TiTa2NbC4 in P4/mmm, neutral C vacancy (next to 1 Nb, 4 Ta and 1 Ti), 32-atom cell / r2SCAN+SOC / density of states within about 0.4 eV of the Fermi level: 0.321 states/eV per atom
La8AsTe4S3 in #166, substitutional bromine on the sulfur site (Br_S), 1 in 6 / r2SCAN meta-GGA / density of states within about 0.4 eV of the Fermi level: 0.487 states/eV per atom
Zr3SnTe8 in #186, neutral tin self-interstitial (Sn_i), 24-atom cell / HSE06 hybrid DFT / density of states within about 0.4 eV of the Fermi level: 0.212 states/eV per atom
V4Mo5 in #12, neutral vanadium vacancy (Vac_V) (site 1 of 2), 36-atom cell / r2SCAN meta-GGA / density of states within about 0.4 eV of the Fermi level: 0.740 states/eV per atom
TaZn3 in #187 / r2SCAN+D3(BJ)-ATM+SOC / density of states within about 0.4 eV of the Fermi level: 0.483 states/eV per atom
V5Mo in P-3m1, W substituting for V (site 1 of 3), 1 in 30 / HSEsol (remark: doubtful: it relaxed to a cell whose proportions differ from the given one's by over 8%) / density of states within about 0.4 eV of the Fermi level: 0.859 states/eV per atom
Ge3Si7C2 in #156, neutral germanium-on-silicon antisite defect (Ge_Si) (site 1 of 7), 36-atom cell / r2SCAN+D3(BJ) / density of states within about 0.4 eV of the Fermi level: 0.093 states/eV per atom
Ni5B3 in #69, substitutional gold on the nickel site (Au_Ni) (4-fold site), 1 in 20 / HSEsol / density of states within about 0.4 eV of the Fermi level: 0.309 states/eV per atom